Computed values

crystal & case & functional & remark & Rice-Wang change in the work of separation per solute atom (negative if embrittling) (solute at its most stable site on either fracture surface) [eV] & change in the work of separation per area (solute at its most stable site on either fracture surface) [J/m²] \\
\hline
W at the Σ13 (431)[-111] symmetric tilt grain boundary in fcc Cu & one solute atom per 0.98 nm² & DFT-r2SCAN & only its sign was checked against measurements & 0.05 & 0.01 \\